Computed values

Task: estimate the r2SCAN with a full core hole result for an O atom (neighbours Ga at 1.83 Å (which has 4 O), Ga at 1.85 Å (4 O), Ga at 1.85 Å (4 O)) in a-Ga2O3 (defect-free, quenched sample 8, 1 eV broadening, energy scale calibrated to ZnO's measured peak) (remark: not checked against measurements; a learned potential made the glass).
Answer: oxygen K-edge photoabsorption cross section at peak 1 of 2 1.30 Mb and X-ray absorption cross-section σ at the 2nd of 2 O K-edge peaks 1.13 Mb